Computed values

When Ag2CoSiTe4 (I-42m) (+2.4% biaxial strain in the (001) plane) is calculated with PBEsol+DMFT, the maximum dynamically screened moment of a d shell in the paramagnetic state is 1.923 μB and the maximum equal-time d-shell moment is 2.018 μB. We ran PBEsol+DMFT on CoAg7 (Fm-3m) (on the lattice of CoPd7) and found that its maximum dynamically screened moment of a d shell in the paramagnetic state is 1.729 μB, its maximum equal-time d-shell moment is 1.882 μB and its quasiparticle mass renormalisation is 5.552. We ran PBEsol+DMFT on orthorhombic Mn-Ni-Pd-Al compound Mn2NiPdAl4 (Pmmm) and found that its maximum dynamically screened moment of a d shell in the paramagnetic state is 2.210 μB and its maximum equal-time d-shell moment is 2.726 μB. When rhombohedral chromium manganese sulfide CrMn3S6 (R-3) is calculated with PBEsol+DMFT, the maximum dynamically screened moment of a d shell in the paramagnetic state is 2.612 μB and the maximum equal-time d-shell moment is 2.988 μB. When trigonal VHf4S8Te2 (P3m1) is calculated with PBEsol+DMFT, the maximum dynamically screened moment of a d shell in the paramagnetic state is 1.509 μB, the maximum equal-time d-shell moment is 2.254 μB and the quasiparticle mass renormalisation is 2.655. When tetragonal magnesium ruthenium cobalt carbide MgRuCo2C (P4/mmm) is calculated with PBEsol+DMFT, the maximum dynamically screened moment of a d shell in the paramagnetic state is 0.544 μB, the maximum equal-time d-shell moment is 1.489 μB and the quasiparticle mass renormalisation is 1.960. When tetragonal Hf-Fe-Pd compound HfFe2Pd9 (P4/mmm) (+1% biaxial strain parallel to (110)) is calculated with PBEsol+DMFT, the maximum dynamically screened moment of a d shell in the paramagnetic state is 3.026 μB and the maximum equal-time d-shell moment is 3.131 μB. When alpha-iron disilicide is calculated with PBEsol+DMFT, the maximum dynamically screened moment of a d shell in the paramagnetic state is 0.171 μB, the maximum equal-time d-shell moment is 1.571 μB and the quasiparticle mass renormalisation is 1.341. We ran PBEsol+DMFT on rhombohedral Co-Pd compound CoPd (R-3m) (P = 3 GPa) and found that its maximum dynamically screened moment of a d shell in the paramagnetic state is 1.844 μB and its maximum equal-time d-shell moment is 1.949 μB. When trigonal Pd-Ru-Sn compound PdRu6Sn4 (P3m1) is calculated with PBEsol+DMFT, the maximum dynamically screened moment of a d shell in the paramagnetic state is 0.709 μB, the maximum equal-time d-shell moment is 1.698 μB and the quasiparticle mass renormalisation is 1.495. We ran PBEsol+DMFT on cubic Co-Ir compound CoIr3 (Pm-3m) and found that its maximum dynamically screened moment of a d shell in the paramagnetic state is 0.425 μB, its maximum equal-time d-shell moment is 1.539 μB and its quasiparticle mass renormalisation is 1.222. When orthorhombic chromium aluminum boride Cr3Al2B2 (Cmmm) (-1% biaxial strain parallel to (001)) is calculated with PBEsol+DMFT (remark: not the ground state), the maximum dynamically screened moment of a d shell in the paramagnetic state is 2.445 μB and the maximum equal-time d-shell moment is 2.929 μB. When Nb2Co4Si3 (P-3m1) (on the lattice of Nb2Co4Al3) is calculated with PBEsol+DMFT, the maximum dynamically screened moment of a d shell in the paramagnetic state is 0.684 μB, the maximum equal-time d-shell moment is 1.702 μB and the quasiparticle mass renormalisation is 1.913. When Cr3AgS8 (C2/m) is calculated with PBEsol+DMFT, the maximum dynamically screened moment of a d shell in the paramagnetic state is 2.874 μB and the maximum equal-time d-shell moment is 3.159 μB. We ran PBEsol+DMFT on orthorhombic Ta-Ni-Pd compound TaNi2Pd (Pmmn) and found that its maximum dynamically screened moment of a d shell in the paramagnetic state is 0.069 μB, its maximum equal-time d-shell moment is 1.031 μB and its quasiparticle mass renormalisation is 1.201. We ran PBEsol+DMFT on tetragonal Ti-Ni-Pt compound TiNi2Pt (P4/mmm) and found that its maximum dynamically screened moment of a d shell in the paramagnetic state is 0.072 μB, its maximum equal-time d-shell moment is 1.587 μB and its quasiparticle mass renormalisation is 1.202.